{"compound": "amorphous La2Hf2O7", "system": "reaction La-O + HF → La-F + H-O of one molecule with one La-O bond, at one 2.55 Å bond picked as typical, with the attacked La bonded to 8 O, and the leaving O to 1 Hf and 3 La at angles of 90°, 102° and 103° to the bond", "method": "PBE0-D3(BJ) on r2SCAN+rVV10 geometries", "remark": "a learned potential made the glass", "theoretical Γ-point band gap of the cell before the molecule is introduced [eV]": 6.05}
{"compound": "B- and P-doped silica glass with B:P:Si = 3:2:14 (simulated as Si₂₈B₆P₄O₇₅)", "system": "reaction B-O + HBr → B-Br + H-O of one molecule with one B-O bond, at a representative 1.36 Å B–O bond, attacked B coordinated by 3 O, leaving O by 1 B and 1 Si, B–O–Si angle 137°", "method": "PBE0-D3(BJ) on r2SCAN+rVV10 geometries", "remark": "the glass is a bond-switching model; the attacked bond doesn't fully break", "theoretical transition-state band gap at Γ [eV]": 6.62, "theoretical HOMO–LUMO gap of the product cell at Γ [eV]": 6.76}